LC-ωPBE-D3(BJ)/SMD//B3LYP-D4 gives the aqueous cleavage of the Si-O bond of Si(OH)F2-OSiH3 (a cluster model of SiO2) by water (helped by H2SO4) (3 further explicit waters, etchant at 1 mol/L, its parts already together, associative path) (remark: this method missed its lab check) a Gibbs free energy of the product complex relative to the separated reactants at 25 °C of 34.9 kJ mol⁻¹.
PBE0-D3(BJ)/SMD//B3LYP-D4 gives the aqueous cleavage of the B-N bond of B(NH2)(OH)-NHB(NH2)2 (a cluster model of boron nitride) by F⁻ (3 further explicit waters, etchant at 1 mol/L, associative path) (remark: this method missed its lab check) a Gibbs free energy of the product complex relative to the separated reactants at 25 °C of 31.4 kJ mol⁻¹.
ωB97M-V/C-PCM//B3LYP-D4 gives Si-Ge bond breaking by HF(aq) in SiGe modeled as a SiF$_{3}$-GeH$_{3}$ cluster (3 further explicit waters, etchant at 1 mol/L, associative path) (remark: this method missed its lab check) a Gibbs free energy of the product complex relative to the separated reactants at 25 °C of -69.5 kJ mol⁻¹.
r²SCAN-D4/SMD//B3LYP-D4 gives the aqueous cleavage of the Ge-Ge bond of Ge(OH)2-Ge on an edge of a ten-atom cage cut from germanium and capped with H, as on a (100) face (a cluster model of germanium) by HF (3 further explicit waters, etchant at 1 mol/L, associative path) (remark: this method missed its lab check) a Gibbs free energy of the product complex relative to the separated reactants at 25 °C of 8.8 kJ mol⁻¹.
r²SCAN-D4/SMD//B3LYP-D4 gives the aqueous cleavage of the Ge-Si bond of Ge(OH)3-SiH3 (a cluster model of SiGe) by OH⁻ (3 further explicit waters, etchant at 1 mol/L, associative path) (remark: this method missed its lab check) a Gibbs free energy of the product complex relative to the separated reactants at 25 °C of -25.6 kJ mol⁻¹.
PBE0-D3(BJ)/SMD//B3LYP-D4 predicts that Si-H scission by F⁻ (aq., Si(SiH$_{3}$)(OH)$_{2}$-H cluster for Si) (3 further explicit waters, etchant at 1 mol/L, associative path) (remark: this method missed its lab check) has a Gibbs free energy of the product complex relative to the separated reactants at 25 °C of -60.3 kJ mol⁻¹.
LC-ωPBE-D3(BJ)/SMD//B3LYP-D4 gives the aqueous cleavage of the Si-N bond of Si(OH)3-NH2 (a cluster model of silicon nitride) by OH⁻ (1 further explicit water, etchant at 1 mol/L, associative path) (remark: this method missed its lab check; with so few waters the separated reactants lie too high, so the etchant seems too reactive) a Gibbs free energy of the product complex relative to the separated reactants at 25 °C of -59.2 kJ mol⁻¹.
PBE0-D3(BJ)/SMD//B3LYP-D4 gives the aqueous cleavage of the B-N bond of B(OH)2-NHB(NH2)2 (a cluster model of boron nitride) by OH⁻ (3 further explicit waters, etchant at 1 mol/L, associative path) (remark: this method missed its lab check) a Gibbs free energy of the product complex relative to the separated reactants at 25 °C of -23.0 kJ mol⁻¹.
ωB97M-V/SMD//B3LYP-D4 gives the aqueous cleavage of the Si-N bond of Si(NH2)2F-NHSiH3 (a cluster model of silicon nitride) by acid hydrolysis with H3O⁺ (4 further explicit waters, etchant at 1 mol/L, associative path) (remark: this method missed its lab check) a Gibbs free energy of the product complex relative to the separated reactants at 25 °C of -103.4 kJ mol⁻¹.
ωB97M-V/C-PCM//B3LYP-D4 gives the aqueous Al(OH)F(H$_{2}$O)-OAl(OH)$_{2}$(H$_{2}$O) + HF$_{2}$⁻ reaction (Al–O cleavage, Al$_{2}$O$_{3}$ cluster model) (3 further explicit waters, etchant at 1 mol/L, a path on which the metal first binds the new group) (remark: this method missed its lab check; includes the metal's uptake of water; the metal may hold too few waters; forms with a further bridge, which can be much lower, were left out) a Gibbs free energy of the product complex relative to the separated reactants at 25 °C of -66.1 kJ mol⁻¹.
r²SCAN-D4/SMD//B3LYP-D4 gives Si–O bond cleavage in SiF$_{3}$-OPO(OH)$_{2}$ (a cluster model of phosphosilicate glass) by HF$_{2}$⁻ in aqueous solution (3 further explicit waters, etchant at 1 mol/L, associative path) (remark: this method missed its lab check) a Gibbs free energy of the product complex relative to the separated reactants at 25 °C of -110.9 kJ mol⁻¹.
r²SCAN-D4/SMD//B3LYP-D4 gives the aqueous cleavage of the Ti-O bond of Ti(OH)2F-OTi(OH)3 (a cluster model of TiO2) by F⁻ (3 further explicit waters, etchant at 1 mol/L, a path on which the metal first binds the new group) (remark: this method missed its lab check; includes the metal's uptake of water; the metal may hold too few waters; forms with a further bridge, which can be much lower, were left out) a Gibbs free energy of the product complex relative to the separated reactants at 25 °C of -8.3 kJ mol⁻¹.
r²SCAN-D4/SMD//B3LYP-D4 gives the aqueous Ga(OH)F(H$_{2}$O)-OGa(OH)$_{2}$(H$_{2}$O) + HF$_{2}$⁻ reaction (Ga–O cleavage, Ga$_{2}$O$_{3}$ cluster model) (3 further explicit waters, etchant at 1 mol/L, a path on which the metal first binds the new group) (remark: this method missed its lab check; includes the metal's uptake of water; the metal may hold too few waters; forms with a further bridge, which can be much lower, were left out) a Gibbs free energy of the product complex relative to the separated reactants at 25 °C of -46.2 kJ mol⁻¹.
ωB97M-V/SMD//B3LYP-D4 predicts that the attack of HF(aq) that breaks the Si–N bond of Si(NH$_{2}$)$_{2}$F-NHSiH$_{3}$ (a cluster representing silicon nitride) (6 further explicit waters, etchant at 1 mol/L, associative path) (remark: this method missed its lab check) has a Gibbs free energy of the product complex relative to the separated reactants at 25 °C of -105.8 kJ mol⁻¹.
ωB97M-V/C-PCM//B3LYP-D4 predicts that the aqueous Ti(OH)$_{2}$F-OTi(OH)$_{3}$ + HF$_{2}$⁻ reaction (Ti–O cleavage, TiO$_{2}$ cluster model) (3 further explicit waters, etchant at 1 mol/L, a path on which the metal first binds the new group) (remark: this method missed its lab check; includes the metal's uptake of water; the metal may hold too few waters; forms with a further bridge, which can be much lower, were left out) has a Gibbs free energy of the product complex relative to the separated reactants at 25 °C of -53.4 kJ mol⁻¹.
ωB97M-V/C-PCM//B3LYP-D4 predicts that the aqueous cleavage of the Si-O bond of Si(OH)3-OCH3 (a cluster model of deposited SiO2) by water (3 further explicit waters, in pure water, associative path) (remark: this method missed its lab check) has a Gibbs free energy of the product complex relative to the separated reactants at 25 °C of 10.1 kJ mol⁻¹.
LC-ωPBE-D3(BJ)/SMD//B3LYP-D4 predicts that the aqueous Zr(OH)$_{2}$F-OZr(OH)$_{3}$ + HF$_{2}$⁻ reaction (Zr–O cleavage, ZrO$_{2}$ cluster model) (3 further explicit waters, etchant at 1 mol/L, a path on which the metal first binds the new group) (remark: this method missed its lab check; includes the metal's uptake of water; the metal may hold too few waters; forms with a further bridge, which can be much lower, were left out) has a Gibbs free energy of the product complex relative to the separated reactants at 25 °C of -136.5 kJ mol⁻¹.
ωB97M-V/SMD//B3LYP-D4 gives OH⁻-mediated Si–Si scission of SiH$_{3}$-SiH$_{3}$ (a cluster representing silicon) in aqueous medium (3 further explicit waters, etchant at 1 mol/L, associative path) (remark: this method missed its lab check) a Gibbs free energy of the product complex relative to the separated reactants at 25 °C of -75.2 kJ mol⁻¹.
ωB97M-V/SMD//B3LYP-D4 predicts that the aqueous reaction of water with the SiO$_{2}$ model cluster Si(OSiH$_{3}$)$_{2}$(OCH$_{3}$)-OSiH$_{3}$ that breaks the Si–O bond (3 further explicit waters, in pure water, associative path) (remark: this method missed its lab check) has a Gibbs free energy of the product complex relative to the separated reactants at 25 °C of 28.5 kJ mol⁻¹.
ωB97M-V/C-PCM//B3LYP-D4 predicts that the aqueous SiH$_{2}$(OH)-GeH$_{3}$ + HF$_{2}$⁻ reaction (Si–Ge cleavage, SiGe cluster model) (3 further explicit waters, etchant at 1 mol/L, associative path) (remark: this method missed its lab check) has a Gibbs free energy of the product complex relative to the separated reactants at 25 °C of -94.7 kJ mol⁻¹.
r²SCAN-D4/SMD//B3LYP-D4 predicts that the aqueous SiHF$_{2}$-GeH$_{3}$ + HF$_{2}$⁻ reaction (Si–Ge cleavage, SiGe cluster model) (3 further explicit waters, etchant at 1 mol/L, associative path) (remark: this method missed its lab check) has a Gibbs free energy of the product complex relative to the separated reactants at 25 °C of -125.1 kJ mol⁻¹.
ωB97M-V/C-PCM//B3LYP-D4 gives the breaking of the germanium-germanium bond in GeHF$_{2}$-GeH$_{3}$ (a molecular model of germanium) by the HF$_{2}$⁻ ion in water (3 further explicit waters, etchant at 1 mol/L, associative path) (remark: this method missed its lab check) a Gibbs free energy of the product complex relative to the separated reactants at 25 °C of -16.1 kJ mol⁻¹.
LC-ωPBE-D3(BJ)/SMD//B3LYP-D4 gives Si–O bond cleavage in Si(OH)$_{3}$-OZr(OH)$_{3}$ (zirconium silicate cluster model) by HF with H$_{3}$O⁺ in aqueous solution (3 further explicit waters, etchant at 1 mol/L, its parts already together, associative path) (remark: this method missed its lab check; includes the metal's uptake of water; the metal may hold too few waters; forms with a further bridge, which can be much lower, were left out) a Gibbs free energy of the product complex relative to the separated reactants at 25 °C of -61.5 kJ mol⁻¹.
PBE0-D3(BJ)/SMD//B3LYP-D4 predicts that acid hydrolysis of the Si–N bond in the SiCN cluster model Si(NH$_{2}$)$_{3}$-N(CH$_{3}$)$_{2}$ by aqueous H$_{3}$O⁺ (3 further explicit waters, etchant at 1 mol/L, associative path) (remark: this method missed its lab check) has a Gibbs free energy of the product complex relative to the separated reactants at 25 °C of -147.3 kJ mol⁻¹.